Simulation summary

When Sc3HfRh2 (Pmc21) is calculated with r²SCAN, the CIELAB lightness is 75, the color coordinate a* is 0.00, the colour coordinate b* is 1 and the C* is 1.

We ran r²SCAN on Zr4ZnGa intermetallic (I422, No. 97) and found that its CIELAB lightness is 81, its color coordinate a* is -3, its colour coordinate b* is -1 and its C* is 3.

We ran r²SCAN on Nb4Ru5In intermetallic (P4/mmm, No. 123) and found that its CIELAB lightness is 80, its color coordinate a* is -1, its colour coordinate b* is -2 and its C* is 2.

When bismuth palladium oxide (BiPd2O4) (I41/a, No. 88) is calculated with r²SCAN, the CIELAB lightness is 57, the color coordinate a* is 7, the colour coordinate b* is -6 and the C* is 9.